First-principles data

CH₃I surface species on ScSi(010) with Sc and Si in the topmost layer (axis lengths c < a < b) by rev-vdW-DF2 -> nearest-neighbour I_ads–Sc_surf distance 3.07 angstrom, adsorbate C–H bond length 1.09 angstrom, adsorbate C–I bond length 2.26 angstrom